SevenNet-0 (machine-learned potential) gives AgRh8 (I4/mmm) (remark: doubtful: it relaxed to a cell whose proportions differ from the given one's by over 8%) a lowest zone-centre optic mode frequency (negative when imaginary) of -64.73 cm^-1.
DFT-PBEsol predicts that ZrAg2Cs2Se4 (C222) has a lowest zone-centre optic mode frequency (negative when imaginary) of 32.67 cm^-1.
MACE-MPA-0 (machine-learned potential) gives CdPrRbSe3 (Cmcm) a lowest zone-centre optic mode frequency (negative when imaginary) of 28.19 cm^-1.
SevenNet-0 (machine-learned potential) predicts that NiCuPt (P3m1) has a lowest zone-centre optic mode frequency (negative when imaginary) of 15.37 cm^-1.
DFT-PBEsol predicts that BiCuO2 (P63/mmc) has a lowest zone-centre optic mode frequency (negative when imaginary) of 19.73 cm^-1, an E_onset (α = 10 μm⁻¹) of 2.044 eV, a reflectance (589 nm) of 30.05 %, a real part of the complex refractive index at 589 nm of 3.312, a k at 589 nm of 0.588 and a real part of the complex refractive index at 193 nm of 1.373.
PET-OMAD-S (machine-learned potential) predicts that YAu3As2 (C2/m) has a lowest zone-centre optic mode frequency (negative when imaginary) of 19.24 cm^-1.
rev-vdW-DF2 gives TePCl (P3m1) a lowest zone-centre optic mode frequency (negative when imaginary) of 99.89 cm^-1.
DFT-PBEsol gives B4P2AsSb (P3m1) a lowest zone-centre optic mode frequency (negative when imaginary) of 94.81 cm^-1.
DFT-PBEsol gives Ca2Ir4InGe3 (P-4m2) a lowest zone-centre optic mode frequency (negative when imaginary) of 47.32 cm^-1.
DFT-PBEsol gives Au2Yb (Fd-3m) a lowest zone-centre optic mode frequency (negative when imaginary) of 42.83 cm^-1.
rigid-ion Morse (force field) gives ScCr2AlO6 (R3) a lowest zone-centre optic mode frequency (negative when imaginary) of 236.2 cm^-1.
PBEsol+U predicts that Li2MoSe4 (Fd-3m) has a lowest zone-centre optic mode frequency (negative when imaginary) of 45.00 cm^-1.
MEAM (force field) gives Ni5Fe2Co (Cmmm) a lowest zone-centre optic mode frequency (negative when imaginary) of 123.5 cm^-1.
DFT-PBEsol predicts that CoGeF4 (C2/c) has a lowest zone-centre optic mode frequency (negative when imaginary) of -111.9 cm^-1.
MACE-MPA-0 (machine-learned potential) gives Pt2V2TiTa3 (I4mm) a lowest zone-centre optic mode frequency (negative when imaginary) of -52.98 cm^-1.
MACE-MPA-0 (machine-learned potential) predicts that Al4N3P (Cm) has a lowest zone-centre optic mode frequency (negative when imaginary) of 153.8 cm^-1.